First-principles data

compound, system, theory, remark, result
amorphous 1:3:2 indium-gallium-zinc oxide, "O atom (neighbours Ga at 1.89 Å (which has 3 O), Zn at 1.98 Å (4 O), Zn at 2.06 Å (5 O), Zn at 2.08 Å (5 O); 2.72 Å from the defect) at an O vacancy (charge 0; the missing O was bonded to 3 Ga; nearest metals Ga at 1.4 Å, Ga at 1.6 Å, Ga at 3.3 Å, Zn at 3.3 Å and Zn at 3.3 Å)", r2SCAN with a full core hole, such values missed their lab check; a learned potential made the glass, shift in the O K-edge absorption threshold with respect to the same atom without the defect -0.30 eV; defect-induced shift of the same atom's O K-edge absorption centroid 0.14 eV
amorphous In-Ga-Zn oxide (In:Ga:Zn = 4:2:3), "O atom (bonded to 2 In and 1 Ga at 1.81 to 2.24 Å), defect-free, quenched sample 4", HSE06 on r2SCAN geometries, such values missed their lab check; a learned potential made the glass, oxygen-17 quadrupolar coupling C_Q 4.87 MHz
an extra Zn atom in amorphous TiO2, "charge +2, mean over cells", r2SCAN meta-GGA, not checked against measurements; a learned potential made the glass, "migration energy barrier to a distance of 10 Å, referenced to the lowest site 2.01 eV"
clean Si(001)-(2×1) surface, "band of the torsion of SiH2 bonded to Si (mixed with the rock of SiH2 bonded to Ge and Si; Ge-Si stretch of SiH2 bonded to Ge and Si; the higher in wavenumber of 2 such; one mode per cell) at the reacting site after the step Si2H6(g) → Si2H5* + H* (at the two atoms of one dimer (bare Si and bare Ge)), 2.4 nm² cell", DFT (PBEsol), the product may have lower forms, vibrational frequency in the harmonic approximation 344 1/cm
electron-impact cracking of SnF4(PH3) gas to SnF3(PH3)⁺ + F + 2e⁻, -, r2SCAN-D4//ωB97X-D3(BJ), not checked against measurements, 0 K thermochemical limit for the reaction 12.41 eV
"oxygen-deficient, yttrium-doped ZrO2 in the tetragonal P42/nmc structure (compensating vacancies on 3.12% of O sites, dopants on 12.5% of cation sites and filling one by one the adjacent cation layers stacked along b of the polar cell)", "stress-free, Zr28Y4O62 cell", r2SCAN+rVV10, "the tetragonal cell is distorted, and is tetragonal only on average", density (ρ) 5.959 g cm⁻³; effective IR-active phonon frequency 250 1/cm
uncovered (0001) face of ruthenium, "B atom (in B2H5; bonded to 3 H and B, and to 3 Ru of the surface) of reacted B2H6 (split into B2H5 (on Ru) and H (on Ru)), coverage 0.99 per nm²", PBEsol ΔSCF on r2SCAN+rVV10 geometries, "its lab check passed, but had no case like this; other products may be lower", "binding energy of the B 1s photoemission line (zero at the Fermi level, calibrated using one measured line) 189.38 eV"
hexagonal GaN, "vacancy–F defect pair (v_Ga–F_i), charge -1, spin 1/2, about C1 symmetry, nucleus: Ga with 4 N at 1.93 to 1.95 Å, 1.93 Å from the atom with the most spin", HSE06 hybrid DFT, -, Voronoi atomic spin population ρ -0.003 electrons; integrated s spin density inside the atomic PAW sphere -0.005 electrons; local p-channel spin population (PAW-sphere projection) -0.011 electrons; Nd↑ − Nd↓ in the atom's PAW sphere 0.010 electrons
gas-phase ion-pair formation e⁻ + SiMe3(NHMe) → SiMe2(NHMe)⁺ + CH3⁻ + e⁻, -, B2GP-PLYP-D3(BJ)//ωB97X-D3(BJ), not checked against measurements, 0 K thermochemical limit for the reaction 9.30 eV
gas-phase ligand-exchange reaction BCl3 + BH3 → BHCl2 + BH2Cl, -, PW6B95-D3(BJ)//ωB97X-D3(BJ), not checked against measurements, relative enthalpy ΔH of the singlet TS in step 2 of 2 at 298 K (separated reactants as zero) -22.8 kJ/mol
the gas-phase dissociation EtPO3H2 → CH3CH2P(O)OH + OH, parent molecule: ethylphosphonic acid, ωB97M-V//ωB97X-D3(BJ), not checked against measurements, bond dissociation energy at 0 K 5.12 eV
As substituting for one Si atom at a depth of 2.5 Å in Ni/Si-terminated NiSi(111), axes b < a < c, rev-vdW-DF2, this method missed its lab check on pure metals, "As-on-Si defect formation energy E_f (chemical potentials: gas-phase AsH3 − 3/2 H2 for As, elemental solid for Si) -0.15 eV; E_seg (vs. equivalent site 4.9 Å deep, negative when this site is preferred) 0.00 eV"